interstitial H in amorphous In-Ga-Zn oxide (In:Ga:Zn = 1:4:1), charge -1, with H bonded to Ga at 1.57 Å, Ga at 1.81 Å, and 2.25 Å from the nearest O by r2SCAN meta-GGA (remark: a learned potential made the glass; this method's wavenumbers just missed their lab check) => wavenumber of the stiffest harmonic H mode 1956 cm^-1, Bader atomic charge of H -0.45 e
H at an interstitial site in amorphous In-Ga oxide (In:Ga = 3:1 at. ratio), total charge -1, r(In–H) = 1.70 Å, r(H···O) = 2.53 Å to the nearest O by r2SCAN meta-GGA (remark: a learned potential made the glass; this method's wavenumbers just missed their lab check) => wavenumber of the stiffest harmonic H mode 1829 cm^-1, Bader atomic charge of H -0.30 e
an O vacancy holding one H in amorphous In-Ga-Zn oxide (In:Ga:Zn = 2:3:1), charge +1, with H bonded to Ga at 1.62 Å, In at 1.98 Å, and 2.77 Å from the nearest O by r2SCAN meta-GGA (remark: a learned potential made the glass; this method's wavenumbers just missed their lab check) => wavenumber of the stiffest harmonic H mode 1688 cm^-1, Bader atomic charge of H -0.44 e
H at an interstitial site in amorphous In-Ga oxide (In:Ga = 1:5 at. ratio), defect charge -1, H bridging two Ga at 1.71 and 1.76 Å, H to nearest O 2.31 Å by r2SCAN meta-GGA (remark: a learned potential made the glass; this method's wavenumbers just missed their lab check) => wavenumber of the stiffest harmonic H mode 1480 cm^-1, Bader atomic charge of H -0.48 e
H interstitial in amorphous In-Ga-Zn-O (In:Ga:Zn = 4:1:1), q = -1, H–Zn = 1.56 Å, H–In = 2.35 Å, nearest O at 2.66 Å from H by r2SCAN meta-GGA (remark: a learned potential made the glass; this method's wavenumbers just missed their lab check) => wavenumber of the stiffest harmonic H mode 1769 cm^-1, Bader atomic charge of H -0.42 e
V_OH defect (one H inside an O vacancy) in a-In-Ga-Zn-O with In:Ga:Zn = 3:1:1, q = -1, H–Zn = 1.68 Å, H–In = 1.92 Å, nearest O at 2.70 Å from H by r2SCAN meta-GGA (remark: a learned potential made the glass; this method's wavenumbers just missed their lab check) => wavenumber of the stiffest harmonic H mode 1604 cm^-1, Bader atomic charge of H -0.51 e
O vacancy holding one H in amorphous In-Zn oxide (In:Zn = 1:1), q = +1, H–Zn = 1.68 Å, H–In = 2.08 Å, nearest O at 2.74 Å from H by r2SCAN meta-GGA (remark: a learned potential made the glass; this method's wavenumbers just missed their lab check) => wavenumber of the stiffest harmonic H mode 1285 cm^-1, Bader atomic charge of H -0.46 e
H interstitial in amorphous In-Ga-Zn-O (In:Ga:Zn = 1:1:4), q = -1, H–Zn = 1.68 Å, H–In = 1.83 Å, nearest O at 2.25 Å from H by r2SCAN meta-GGA (remark: a learned potential made the glass; this method's wavenumbers just missed their lab check) => wavenumber of the stiffest harmonic H mode 1488 cm^-1, Bader atomic charge of H -0.38 e